{"formula": "C11H8BrN3O", "sg": "P-1", "case": "at 2 GPa", "xc": "rev-vdW-DF2", "remark": "doubtful", "CBM effective mass [m_e]": 2.60}
{"formula": "higher manganese silicide Mn4Si7", "case": "-0.8% uniaxial strain along [001]", "xc": "AM05", "remark": "doubtful", "CBM effective mass [m_e]": 4.89}